First-principles data

| crystal | symmetry | case | method | remark | isotropic hyperfine coupling constant of ¹⁷⁷Hf [MHz] | axial hyperfine constant b of hafnium-177 with A∥ = a + 2b [MHz] |
|---|---|---|---|---|---|---|
| monoclinic HfO2 | P21/c | substitutional copper impurity at the hafnium site, charge 0, spin 1/2, about C1 symmetry, nucleus: Hf with 7 O at 2.04 to 2.25 Å, 3.49 Å from the atom with the most spin | DD-PBE0 on HSE06 geometries | hardly checked against measurements for such a metal; a lower, rearranged state exists; the isotropic part lacks core polarization | -5.72 | 0.36 |